First-principles data

InGaZnO4 in the amorphous phase, O atom (neighbours Ga at 2.05 Å (which has 6 O), In at 2.11 Å (6 O), In at 2.15 Å (3 O), In at 2.25 Å (5 O); 2.14 Å from the defect) at an O vacancy (charge 0; the missing O was bonded to 3 In and 1 Ga; nearest metals In at 1.7 Å, In at 2.2 Å, Ga at 2.2 Å, In at 2.3 Å and Ga at 3.5 Å) by r2SCAN with a full core hole (remark: such values missed their lab check; a learned potential made the glass; it may ionize in a larger cell) => chemical shift of the O K absorption edge onset vs. the same atom with the defect absent -0.14 eV, shift of the intensity-weighted mean energy of the O K-edge absorption vs. the same atom with the defect absent -0.22 eV